rev-vdW-DF2 gives gaseous Ni(C12H28NP2SeTe)2 (C12H28NP2SeTe has SMILES CC(C)P(=[Se])(N=P([Te-])(C(C)C)C(C)C)C(C)C) (from the crystal with space group P-1, 1 formula unit per primitive cell) a harmonic wavenumber of the lowest-frequency vibrational mode of 9 1/cm.
r2SCAN meta-GGA predicts that cubic indium monoarsenide (InAs) (F-43m) (under a constant hydrostatic tension of 2 GPa, in tension along [100], other stresses relaxed, stress and strain counted from the hydrostatic state) has a ΔH at tensile strain ε = 1% of 0.5 meV atom⁻¹, a ΔH at tensile strain ε = 2.5% of 2.9 meV atom⁻¹, a ΔH at tensile strain ε = 5% of 12.0 meV atom⁻¹, a ΔH at tensile strain ε = 7.5% of 27.2 meV atom⁻¹, a ΔH at tensile strain ε = 10% of 48.8 meV atom⁻¹ and a ΔH at tensile strain ε = 12.5% of 76.5 meV atom⁻¹.
r2SCAN+rVV10 on r2SCAN geometries gives tungsten interstitial in amorphous LaAlO3 (charge 0, mean over cells) (remark: not checked against measurements; a learned potential made the glass) a barrier for 10 Å migration out of its deepest site of 2.81 eV.
r2SCAN on HSE06 geometries predicts that the phosphorus-yttrium pair (PSi–YHf) in hafnon (hafnium(IV) silicate) (charge +1, spin 1/2, about Cs symmetry, nucleus: O with 1 Si at 1.69 Å, 1 Hf at 2.25 Å and 1 Y at 2.48 Å, with the most spin) (remark: in a test radical the isotropic part was over 25% off the all-electron value) has an isotropic ¹⁷O hyperfine constant A_iso of -50.9 MHz and a ¹⁷O dipolar hyperfine coupling T (A∥ = a_iso + 2T) of -66.9 MHz.
HSE06 on r2SCAN geometries gives an O atom (bonded to 4 In; 3.92 Å from the defect) at an O vacancy holding two H (charge +2; as one H on metal and a hydroxyl; the missing O was bonded to 3 In; nearest metals In at 2.0 Å, In at 2.3 Å, In at 2.7 Å, Zn at 2.8 Å and In at 3.5 Å) in amorphous oxide of In and Zn in the atomic ratio 5:1 (remark: such values missed their lab check; a learned potential made the glass) a ¹⁷O quadrupolar coupling constant C_Q of 1.56 MHz.
rev-vdW-DF2 gives gaseous Cd(tmeda)(C8H4F3O2S)2 (C8H4F3O2S has SMILES O=C(C=C([O-])C(F)(F)F)c1cccs1) (from the crystal with space group P21/c, 4 formula units per primitive cell) a dipole moment of 8.00 D, a Cd-O bond length (avg.) of 2.278 Å and a Cd-N bond length (avg.) of 2.440 Å.
r2SCAN meta-GGA gives Ru impurity in hexagonal titanium (Ti) (P63/mmc) (remark: this method missed its lab check on differences between solutes; this route is in doubt) an equilibrium Ea for diffusion via vacancies, from the ground-state site of 2.80 eV.
r2SCAN molecular dynamics gives one impact of a neutral 50 eV Ar atom on bare amorphous Al2O3 (incident along the normal, aimed at a point 0.1 Å from the highest Al atom, on a line that passes 0.10 Å from Al 0.5 Å below the top and 1.69 Å from O at the top, slab at 0 K, depths below the host's highest atom, negative above it) (remark: one trajectory, not a mean; a learned potential made the glass) a slab kinetic energy at 0.8 fs of 0.00 eV, a slab kinetic energy at 5 fs of 0.00 eV, a slab kinetic energy at 9.2 fs of 0.00 eV, a slab kinetic energy at 13.4 fs of 0.05 eV, a slab kinetic energy at 18.6 fs of 6.55 eV and a slab kinetic energy at 19.5 fs of 12.68 eV.